EAM (force field) run on AlCuMg (Imma, No. 74), at 15 GPa finished: lowest optical phonon at the zone centre (negative if imaginary) = 85.26 cm⁻¹
HSE06 run on AuBa2Si (R3m, No. 160) finished: lowest optical phonon at the zone centre (negative if imaginary) = 61.94 cm⁻¹
SevenNet-0 (machine-learned potential) run on CuMoTi2 (P4/mmm, No. 123) finished: lowest optical phonon at the zone centre (negative if imaginary) = 88.75 cm⁻¹
HSE06 run on CdCu2SeSnTe3 (Cm, No. 8) finished: lowest optical phonon at the zone centre (negative if imaginary) = 45.39 cm⁻¹